rev-vdW-DF2 run on CNH adsorbate on NiAl(100), Al-terminated finished: smallest bond length between C of the adsorbate and Al of the surface = 1.96 Å, smallest bond length between C of the adsorbate and Ni of the surface = 2.19 Å, smallest bond length between N of the adsorbate and Al of the surface = 1.96 Å, length of the C–N bond in the adsorbed state = 1.49 Å, length of the N–H bond in the adsorbed state = 1.02 Å